Computed values

| Formula | Method | Remark | Decadic logarithm of the forward rate coefficient in s⁻¹ at 200 °C | Decadic logarithm of the forward rate coefficient in s⁻¹ at 300 °C | Decadic logarithm of the forward rate coefficient in s⁻¹ at 400 °C | 300 °C reverse rate constant per site at unit coverages, log10(k/s⁻¹) |
|---|---|---|---|---|---|---|
| dissociation of adsorbed CHNH into adsorbed CNH and H on Mo(110) | harmonic transition-state theory on RPBE//rev-vdW-DF2 | - | 2.8 | 4.7 | 6.0 | 3.6 |
| Ru(CH2CHCHCH2)(ads) → Ru(ads) + CH2CHCHCH2(ads) on Ru(10-11) | harmonic transition-state theory on rev-vdW-DF2 | this method missed its lab check on barriers | 9.5 | 10.0 | 10.3 | 8.4 |